Simulation summary

1. ordered Rb0.5K0.5Na0.5Li0.5Te (space group Pmm2, no. 25): DFT (PBEsol) mixing energy relative to K2NaLiTe2 and Rb2NaLiTe2 in the P-4m2 structure 2.772 meV per atom
2. ordered Rb0.25K0.75Na0.5Li0.5Te (space group Fmm2, no. 42): SCAN (remark: doubtful: it includes the strain energy of another functional's geometry) mixing energy relative to K2NaLiTe2 and Rb2NaLiTe2 in the P-4m2 structure 2.205 meV per atom